Calculated properties

Crystal, Space group, System, Method, Remark, Electronic density of states near the Fermi level (within about 0.4 eV) [states/eV per atom]
monoclinic SnGe2Sb2Te6, "Cm, #8", "Ga at the Ge position (site 1 of 2), 1 of 6 replaced", r²SCAN+rVV10, -, 0.177
Li5In4, P-3m1, "Al substituting for In (next to 3 In and 11 Li), 1 in 16", PBEsol, -, 0.175
monoclinic TiWGe2Si2, "C2, #5", -, r²SCAN+rVV10, -, 0.327
tetragonal intermetallic AuAg9In2, "P4/mmm, #123", -, PBEsol, doubtful, 0.261